Formula	Space group	Case	Functional	Remark	Result
cadmium orthogermanate	Pbam, #55	constrained to the Cd₂SnO₄ lattice	SevenNet-l3i5 (machine-learned potential)	-	bulk modulus 89 GPa
Ir₄VSc₃	R-3m, #166	-	DFT (LDA)	doubtful: it includes the strain energy of another functional's geometry	E_f -0.8 eV atom⁻¹